formula; space group; case; theory; remark; result; measured
Cd2Be2SSe3; P3m1; -; DFT (PBEsol); -; bulk modulus B0 63 GPa; -
NiPS3; #12; -; rev-vdW-DF2; -; volume 18.1 A^3/atom; -
Sc2FeSn4Ge2; #139; -; DFT (PBEsol); -; computed Eg 0.00 eV; -
CrP2Se6; #146; biaxially strained by +3% in the (0001) plane; PBEsol+DMFT; -; computed Eg 0.00 eV; -
PbCd3SeTe3; #25; biaxially strained by -0.5% in the (001) plane; DFT (PBEsol); doubtful: two programs disagree under PBEsol; harmonic mean of the directional hole effective masses 0.897 m_e; -
Nb2ReTe6; #12; -; r²SCAN+D3(BJ); -; heat of formation -0.34 eV atom⁻¹; -
GaAl3N2As2; #8; -; DFT (PBEsol); -; volume 15.6 A^3/atom; -
LaNiAl; P-62m; -; DFT (r2SCAN); -; volume 20.0 A^3/atom; -
C7H9NO6S; #2; pressurized to 1 GPa; HSE06+D3(BJ); -; computed Eg 4.14 eV; -
TiCoP; #216; -; PET-OMat-S (machine-learned potential); -; volume 13.5 A^3/atom; -
CsNaMgPb; #40; -; PBEsol+D3(BJ); doubtful: the average over energy may be far from the value at the Fermi level itself, and can even change the other way; density of electronic states g(E) within roughly 0.2 eV on either side of the Fermi level 0.392 states/eV per atom; -
anti-CdCl2-type Y2C; -; biaxially strained by -0.75% in the (10-10) plane; DFT (r2SCAN); -; computed Eg 0.00 eV; unstrained Y2C (R-3m): band gap 0 eV (metallic, no gap)